[r2SCAN] B2 YRh, at 2 GPa: calculated band-gap energy = 0.00 eV
[RPBE] trigonal Ge5C3 [P3m1, No. 156]: mean density of states in a window of roughly ±0.2 eV centred on EF = 0.265 states/eV per atom